Task: estimate the r²SCAN result for triclinic Pd₄Ge (011) (space group #2).
Answer: surface formation energy 1.36 J m-2

Q: What does r²SCAN give for polar orthorhombic zirconia (210)?
A: The surface formation energy is 1.44 J m-2.
In the lab, ZrO2 (monoclinic, P21/c) shows a mean surface energy of 1.9 J/m² (surface enthalpy, derived from calorimetric data).

Task: estimate the r2SCAN+rVV10 result for rhombohedral Ca₂Pd₃Cu (011̄5) (space group #166).
Answer: surface formation energy 1.39 J m-2

Task: estimate the r2SCAN+rVV10 result for rhombohedral ordered ZnTe₀.₂₅Se₀.₇₅ (112̄0) (space group #160).
Answer: surface formation energy 0.47 J m-2

Task: estimate the GGA-PBEsol result for orthorhombic YbAu₃ (011) (space group #59).
Answer: surface formation energy 1.11 J m-2

Q: What does r²SCAN give for the (101) surface of Ca4TiN4 (space group P-1)?
A: The surface formation energy is 1.11 J m-2.

Q: What does r²SCAN give for rhombohedral Gd₂Ni₇ (011̄2) (space group #166)?
A: The surface formation energy is 1.86 J m-2.

Task: estimate the r2SCAN+rVV10 result for orthorhombic Cs₄Au (111) (space group #65).
Answer: surface formation energy 0.14 J m-2

Q: What does r²SCAN give for the (201) surface of Bi2Ga4O9 (space group Pbam)?
A: The surface formation energy is 1.03 J m-2.

Q: What does r²SCAN give for monoclinic Nd₂HgO₄ (111) (space group #12)?
A: The surface formation energy is 0.70 J m-2.

Task: estimate the r²SCAN result for the (011) surface of Cd3(PO4)2 (space group P21/c).
Answer: surface formation energy 0.55 J m-2

Q: What does r²SCAN give for the (10-11) surface of Lu2Rh9B6 (space group P6/mmm)?
A: The surface formation energy is 2.14 J m-2.

Task: estimate the r2SCAN+rVV10 result for the (001) surface of NiIrCl6 (space group C2).
Answer: surface formation energy 0.13 J m-2

Q: What does r²SCAN give for alpha-LiFeO2-type lithium indium oxide (100)?
A: The surface formation energy is 0.90 J m-2.

Q: What does r²SCAN give for rhombohedral Mn₃FeSi₄ (0001) (space group #146)?
A: The surface formation energy is 2.06 J m-2.

Task: estimate the r²SCAN result for rhombohedral LaAgO₂ (011̄2) (space group #166).
Answer: surface formation energy 0.57 J m-2